| Formula | Symmetry | System | Method | Remark | Result |
|---|---|---|---|---|---|
| Sr4Ca3 | I4/mmm | (1 1 0) slab, 9.7 Å slab | r2SCAN+SOC | - | N(E) within ~0.2 eV of EF 1.488 states/eV per atom |
| Ti3In | I4/mmm | (1 0 0) slab, 8.0 Å slab | PBEsol | - | N(E) within ~0.2 eV of EF 1.225 states/eV per atom |
| CrRh8 | I4/mmm | (110) surface, 11.3 Å film | rev-vdW-DF2 | - | N(E) within ~0.2 eV of EF 1.270 states/eV per atom |
| NbVC | C2/m | (010) surface, 7.5 Å film | HSE06 | - | N(E) within ~0.2 eV of EF 0.423 states/eV per atom |
| RuIr3 | P63/mmc | (0001) surface, 10.9 Å film | PBEsol | - | N(E) within ~0.2 eV of EF 1.179 states/eV per atom |
| Rh3In4 | R-3m | (10-11) surface, 11.5 Å film | PBEsol | - | N(E) within ~0.2 eV of EF 0.627 states/eV per atom |
| Hf2Se3 | P21/m | (1 0 0) slab, 12.7 Å slab | r2SCAN | doubtful | N(E) within ~0.2 eV of EF 0.158 states/eV per atom |
| CoCuSn2 | P-6m2 | (11-20) slab, 8.0 Å slab | HSE06 | - | N(E) within ~0.2 eV of EF 0.373 states/eV per atom; spin polarisation near the Fermi level 18.06 %; highest spin moment of any atom 1.931 μ_B |